Simulation summary

A neutral Te vacancy defect (VTe) in Cu3LiTe4Ti [#215] (36-atom cell, chemical potentials of the pure elements) was studied in PBEsol, where its formation energy equals 3.49 eV.

A neutral Mo vacancy (site 1 of 5) in TaMo7N8 [Cm] (32-atom cell, from the pure elements) was studied in r2SCAN (remark: doubtful: it includes the strain energy of another functional's geometry), where its formation energy equals 0.75 eV.